GGA-PBEsol gives wurtzite AlN with In on 33.3% of the cation sites (stress-free, one quasi-random Al32In16N48 cell) (remark: the same calculation in r2SCAN+rVV10 missed its lab check) an ε∞ (E ⊥ c) of 5.48 and a high-frequency relative permittivity ε_∞ along c of 5.75.
GGA-PBEsol gives wurtzite AlN with Ca on 8.33% of the cation sites and Hf on 8.33% of the cation sites ((0001) film at -2% biaxial strain, one quasi-random Al40Ca4Hf4N48 cell) (remark: the same calculation in r2SCAN+rVV10 missed its lab check) an ε∞ (E ⊥ c) of 5.00 and a high-frequency relative permittivity ε_∞ along c of 5.28.
r²SCAN gives wz-GaN with a cation-site Lu concentration of 16.7% (0 GPa, Ga40Lu8N48 quasirandom supercell, single configuration) (remark: the same calculation in r2SCAN+rVV10 missed its lab check) an ε∞ (E ⊥ c) of 5.63 and a high-frequency relative permittivity ε_∞ along c of 5.77.
GGA-PBEsol gives Ca-Sn co-doped wurtzite GaN with 8.33% Ca and 8.33% Sn on the cation sites (0 GPa, Ga40Ca4Sn4N48 quasirandom supercell, single configuration) (remark: the same calculation in r2SCAN+rVV10 missed its lab check) an ε∞ (E ⊥ c) of 6.28 and a high-frequency relative permittivity ε_∞ along c of 6.48.
GGA-PBEsol predicts that wurtzite GaN with B on 8.33% of the cation sites ((0001) film at 0% biaxial strain, one quasi-random Ga44B4N48 cell) (remark: the same calculation in r2SCAN+rVV10 missed its lab check) has an ε∞ (E ⊥ c) of 5.82 and a high-frequency relative permittivity ε_∞ along c of 6.01.
HSE06 gives B-Lu co-doped wurtzite AlN with 4.17% B and 4.17% Lu on the cation sites (0 GPa, Al44B2Lu2N48 quasirandom supercell, single configuration) (remark: the same calculation in r2SCAN+rVV10 missed its lab check) an ε∞ (E ⊥ c) of 4.27 and a high-frequency relative permittivity ε_∞ along c of 4.43.
GGA-PBEsol gives Zn-Ti co-doped wurtzite Al0.75Sc0.25N with 8.33% Zn and 8.33% Ti on the cation sites (0 GPa, Al28Sc12Ti4Zn4N48 quasirandom supercell, single configuration) (remark: the same calculation in r2SCAN+rVV10 missed its lab check) an ε∞ (E ⊥ c) of 5.79 and a high-frequency relative permittivity ε_∞ along c of 6.24.
LDA gives wurtzite Al0.67Sc0.33N with La on 8.33% of the cation sites ((0001) film at -1% biaxial strain, one quasi-random Al28Sc16La4N48 cell) (remark: the same calculation in r2SCAN+rVV10 missed its lab check) an ε∞ (E ⊥ c) of 5.96 and a high-frequency relative permittivity ε_∞ along c of 6.10.
GGA-PBEsol gives wz-GaN with a cation-site Gd concentration of 33.3% ((0001) film, biaxial strain ε = +3%, one quasi-random cation arrangement in a Ga32Gd16N48 cell) (remark: the same calculation in r2SCAN+rVV10 missed its lab check) an ε∞ (E ⊥ c) of 7.02 and a high-frequency relative permittivity ε_∞ along c of 7.05.
r²SCAN gives wurtzite AlN with Sc on 33.3% of the cation sites, with the dopants filling adjacent basal planes in turn (stress-free, Al32Sc16N48 cell) (remark: the same calculation in r2SCAN+rVV10 missed its lab check) an ε∞ (E ⊥ c) of 5.05 and a high-frequency relative permittivity ε_∞ along c of 5.05.
GGA-PBEsol gives wurtzite AlN with B on 4.17% of the cation sites ((0001) film at 0% biaxial strain, one quasi-random Al46B2N48 cell) (remark: the same calculation in r2SCAN+rVV10 missed its lab check) an ε∞ (E ⊥ c) of 4.58 and a high-frequency relative permittivity ε_∞ along c of 4.81.
GGA-PBEsol gives Zn-Ta co-doped wurtzite AlN with 25% Zn and 12.5% Ta on the cation sites (0 GPa, Al30Zn12Ta6N48 quasirandom supercell, single configuration) (remark: the same calculation in r2SCAN+rVV10 missed its lab check) an ε∞ (E ⊥ c) of 5.69 and a high-frequency relative permittivity ε_∞ along c of 6.20.
LDA gives wz-ZnO with a cation-site Mg concentration of 66.7% ((0001) film, biaxial strain ε = -3%, one quasi-random cation arrangement in a Mg32Zn16O48 cell) (remark: the same calculation in r2SCAN+rVV10 missed its lab check) an ε∞ (E ⊥ c) of 3.40 and a high-frequency relative permittivity ε_∞ along c of 3.51.
HSE06 gives wz-AlN with a cation-site Sc concentration of 50% (0 GPa, Al24Sc24N48 quasirandom supercell, single configuration) (remark: the same calculation in r2SCAN+rVV10 missed its lab check) an ε∞ (E ⊥ c) of 5.04 and a high-frequency relative permittivity ε_∞ along c of 5.35.
r²SCAN predicts that wurtzite AlN with Zn on 16.7% of the cation sites and Si on 16.7% of the cation sites ((0001) film at -2% biaxial strain, one quasi-random Al32Zn8Si8N48 cell) (remark: the same calculation in r2SCAN+rVV10 missed its lab check) has an ε∞ (E ⊥ c) of 4.41 and a high-frequency relative permittivity ε_∞ along c of 4.66.
HSE06 predicts that Ca-Zr co-doped wurtzite Al0.75Sc0.25N with 8.33% Ca and 8.33% Zr on the cation sites (0 GPa, Al28Sc12Zr4Ca4N48 quasirandom supercell, single configuration) (remark: the same calculation in r2SCAN+rVV10 missed its lab check) has an ε∞ (E ⊥ c) of 4.92 and a high-frequency relative permittivity ε_∞ along c of 5.15.